Computed values

Within HSE, the complex formed by a B vacancy and substitutional C on the N site in c-boron nitride (remark: C_N–v_B(+1) can rearrange into a lower defect; C_N–v_B can rearrange into a lower defect) is found to have a binding energy (positive if they attract) (Fermi level at the valence band's top) of 1.71 eV.
Mo on V's site in CaV2O6 (C2/m) was studied in HSE, where its transition level above valence band (+1/0) equals 3.47 eV and its transition level below conduction band (+1/0) equals 1.04 eV.
A Se vacancy in ordered Mg0.75Zn0.25Se (P-43m) (in the growth that favours it most) was studied in r²SCAN+rVV10 with HSE06 band edges (remark: further charges may be stable), where its formation energy with Fermi level in mid gap equals 2.42 eV.
A neutral Nb vacancy in Sn2Nb (Fddd) (Nb-rich) was studied in r²SCAN, where its unrelaxed formation energy equals 1.70 eV and its change of net moment equals 0.0 μB.
Within HSE, the (010) surface of Sc2ZrMoO8 (Cmmm) (ending in 2 O over Sc2ZrMoO4, from the bulk band edges) is found to have an electron affinity of 4.92 eV.
Within r²SCAN+U, the (201) face of Cr2SrO4 (Pmmn) (terminated by Sr (out of SrO8), with 8 O (out of SrO8) and Sr2Cr8 beneath, from the bulk band edges) is found to have an ionization potential of 4.73 eV.
A Mg interstitial in clinoenstatite (magnesium metasilicate) (P21/c) (in the growth that favours it most) was studied in r²SCAN with HSE06 band edges (remark: further charges may be stable), where its formation energy with Fermi level at valence band top (charge +2) equals -5.36 eV, its formation energy with Fermi level at valence band top (charge +1) equals 0.31 eV and its formation energy with Fermi level at valence band top (charge 0) equals 5.07 eV.
A random solid solution of Hf0.952Cr0.048Se2 (P-3m1) was studied in r²SCAN+rVV10, where its volume equals 24.9 Å³/atom.
Within HSE, the (11-1) surface of CaMg5Se6 (C2/m) (ending in Se over 2 Mg, from the bulk band edges) is found to have an ionization potential of 6.61 eV.
Within r²SCAN+U+rVV10, Mo2TlO2Cl7 (Pmmn) is found to have a formation energy of -1.26 eV/atom.
Within r²SCAN with HSE06 band edges, a H interstitial in CoSrKH6 (F-43m) is found to have a transition level above valence band (+1/0) of 3.12 eV and a transition level below conduction band (+1/0) of 1.26 eV.
Substitutional As on the Te site in Cs2Te3 (Cmc21) (site 4a at 0 0.28 0.65) was studied in DD-RSH-CAM, where its transition level above valence band (+1/0) equals 0.17 eV and its transition level below conduction band (+1/0) equals 1.24 eV.
Within r²SCAN with HSE06 band edges, substitutional Co on the Mo site in yttrium molybdate (P-421m) (site 4e at 0.21 0.71 0.64, in the growth that favours it most) is found to have a formation energy with Fermi level in mid gap of 4.39 eV.
Substitutional W on the Cd site in cadmium telluride was studied in r²SCAN+rVV10 with HSE06 band edges, where its transition level above valence band (+2/+1) equals 0.76 eV, its transition level below conduction band (+2/+1) equals 0.81 eV, its transition level above valence band (+1/0) equals 1.45 eV and its transition level below conduction band (+1/0) equals 0.12 eV.
Within r²SCAN with HSE06 band edges, interstitial O in moganite (SiO2) (C2/c) is found to have a unpaired electrons (charge +1) of 1, a unpaired electrons (charge 0) of 0.00, a unpaired electrons (charge -1) of 1 and a unpaired electrons (charge -2) of 0.00.
An O vacancy in ordered Ba0.25Sr0.75O (Cmmm) (site 4h at 0.26 0 0.5) was studied in HSE (remark: further charges may be stable), where its transition level above valence band (+2/+1) equals 2.37 eV, its transition level below conduction band (+2/+1) equals 1.79 eV, its transition level above valence band (+1/0) equals 3.87 eV and its transition level below conduction band (+1/0) equals 0.30 eV.
Substitutional F on the O site in SnPtCa2O6 (P21/c) (site 4e at 0.14 0.2 0.45, in the growth that favours it most) was studied in r²SCAN with HSE06 band edges (remark: further charges may be stable), where its formation energy with Fermi level in mid gap equals 1.47 eV.
Within r²SCAN+U, the (110) face of β-NiB4O7 (BO-terminated, with 3 O beneath) is found to have a calculated gap at face of 2.39 eV.
Within r²SCAN with HSE06 band edges, a Hf vacancy in SnHf3O8 (P2) (site 1a at 0 0 0) is found to have a zero phonon line (electron capture at charge -3) of 3.20 eV, a relaxation energy (electron capture at charge -3) of 1.49 eV, a mean phonon energy (electron capture at charge -3) of 56 meV, a lower bound on the Huang Rhys factor (electron capture at charge -3) of 26.8, a classical barrier to nonradiative capture (electron capture at charge -3) of 0.49 eV and an emission peak if radiative (electron capture at charge -3) of 1.71 eV.
The complex formed by an O vacancy and substitutional N on the O site in anatase titanium dioxide (I41/amd) was studied in HSE (remark: a level of N_O–v_O may be missing), where its metastable transition level above valence band (+6/+5) equals 2.54 eV, its metastable transition level below conduction band (+6/+5) equals 1.10 eV, its metastable transition level above valence band (+5/+4) equals 1.70 eV, its metastable transition level below conduction band (+5/+4) equals 1.95 eV, its metastable transition level above valence band (+4/+3) equals 2.16 eV and its metastable transition level below conduction band (+4/+3) equals 1.49 eV.
Within r²SCAN with HSE06 band edges, substitutional In on the Cd site in CdSiAsP (I212121) is found to have a transition level above valence band (+1/0) of 1.82 eV and a transition level below conduction band (+1/0) of 0.03 eV.
Within HSE, the (100) face of IrSiSe (P21/c) (Se-terminated, with Ir beneath, from the bulk band edges) is found to have an ionization potential of 5.78 eV.
The (111) face of TiSr3O5 (I4/mcm) (terminated by a half-occupied layer of Sr2Ti2, with SrO3 beneath, from the bulk band edges) was studied in HSE, where its electron affinity equals -1.04 eV.
Within r²SCAN, the (101) face of YBiAs2O8 (I-4m2) (Y-terminated, with 2 O beneath, from the bulk band edges) is found to have an electron affinity of 1.61 eV.
Within r²SCAN, the (20-1) surface of ZnNbO3F (C2/m) (ending in F over Zn and 2 O) is found to have an empty surface states below conduction bottom of 0.11 eV and a tensile surface stress averaged over directions of 1.2 N/m.
Within HSE, the (112) face of Co3Rb2S4 (Ibam) (terminated by a half-occupied layer of Co, with RbS beneath, from the bulk band edges) is found to have an ionization potential of 4.96 eV.
Substitutional Nd on the Ti site in Ti2O9P2 (P-1) (site 2i at 0.28 0.77 0.15) was studied in r²SCAN with HSE06 band edges (remark: further charges may be stable), where its unpaired electrons outside 4f shells (charge 0) equals 1 and its unpaired electrons outside 4f shells (charge -1) equals 0.00.
Within r²SCAN, the (01-12) face of Al7Ag2Y3 (R-3m) (AgAl2-terminated, with Y beneath) is found to have a surface energy of 1.30 J/m2.
Within r²SCAN, the (112) surface of LaNiCuSi2 (P4/nmm) (ending in Ni over Si) is found to have a work function of 3.65 eV.
Si on B's site in Li3BN2 (P21/c) was studied in HSE, where its transition level above valence band (+1/-1) equals 2.81 eV, its transition level below conduction band (+1/-1) equals 1.90 eV, its transition level above valence band (-1/-2) equals 4.63 eV and its transition level below conduction band (-1/-2) equals 0.07 eV.
Within HSE, substitutional Fe on the Mo site in BaMo4O16P2 (I-42m) (remark: further charges may be stable) is found to have a transition level above valence band (0/-1) of 0.73 eV and a transition level below conduction band (0/-1) of 2.48 eV.
Within r²SCAN, the (001) face of CrMoY2Si2C (Cm) (Si-terminated, with Y and Mo beneath) is found to have a work function of 3.62 eV.